Mo2TaW3 (space group #38), shear strain of +6.75% between the [100] and [001] directions by EAM (force field) -> total energy per atom referenced to zero strain 29.94 meV atom⁻¹, τ_shear 8.920 GPa
FeGa3 (iron trigallide) (space group #136), ε_biax = +1% in the (001) plane by PET-OMAD-S+D3(BJ) (machine-learned potential) -> total energy per atom referenced to zero strain 1.645 meV atom⁻¹, avg. in-plane stress (+ = tension) 1.749 GPa